{"compound": "a single Mo adatom on two layers of pseudomorphic Co on Cu(111)", "method": "r²SCAN+rVV10", "remark": "this method missed its lab check on metal adatoms; the added element's arrangement is assumed", "adatom adsorption energy, E_ads = E(slab+atom) − E(slab) − E(atom) [eV]": -3.348}